Task: estimate the PBE0-D3(BJ)//ωB97X-D3(BJ) result for the gas-phase dissociative electron attachment e⁻ + YCp2H → YCpH⁻ + Cp (remark: not checked against measurements).
Answer: reaction threshold energy from thermochemistry at 0 K 3.94 eV

Task: estimate the CCSD(T)//ωB97X-D3(BJ) result for the gas-phase dissociative electron attachment e⁻ + SbH2(OSiMe3) → SbH(OSiMe3)⁻ + H (remark: not checked against measurements).
Answer: reaction threshold energy from thermochemistry at 0 K 1.32 eV

Q: What does CCSD(T)//ωB97X-D3(BJ) give for the gas-phase dissociative electron attachment e⁻ + ZnCl(NC4H8) → Zn(NC4H8) + Cl⁻ (ligand: pyrrolidino) (remark: not checked against measurements)?
A: The reaction threshold energy from thermochemistry at 0 K is 1.13 eV.

Q: What does B2GP-PLYP-D3(BJ)//ωB97X-D3(BJ) give for the gas-phase dissociative ionization e⁻ + WCl5(NHtBu) → WCl5 + NHtBu⁺ (rearranged) + 2 e⁻ (remark: not checked against measurements)?
A: The reaction threshold energy from thermochemistry at 0 K is 7.47 eV.

Task: estimate the CCSD(T)//ωB97X-D3(BJ) result for the gas-phase ion-pair formation e⁻ + InF3(NHMe2) → InF3⁻ + HNMe2⁺ + e⁻ (remark: not checked against measurements).
Answer: reaction threshold energy from thermochemistry at 0 K 7.56 eV

Q: What does PBE0-D3(BJ)//ωB97X-D3(BJ) give for the gas-phase dissociative ionization e⁻ + Sc(NH2)(OiPr)2 → Sc(NH2)(OiPr)⁺ + OiPr + 2 e⁻ (remark: not checked against measurements)?
A: The reaction threshold energy from thermochemistry at 0 K is 10.48 eV.

Task: estimate the CCSD(T)//ωB97X-D3(BJ) result for the gas-phase dissociative electron attachment e⁻ + AlCl2(NEt2) → AlCl2 + NEt2⁻ (remark: not checked against measurements).
Answer: reaction threshold energy from thermochemistry at 0 K 3.32 eV

Task: estimate the CCSD(T)//ωB97X-D3(BJ) result for the gas-phase dissociative ionization e⁻ + InF3(NCMe) → InF2(NCMe) + F⁺ + 2 e⁻ (NCMe: acetonitrile) (remark: not checked against measurements).
Answer: reaction threshold energy from thermochemistry at 0 K 22.21 eV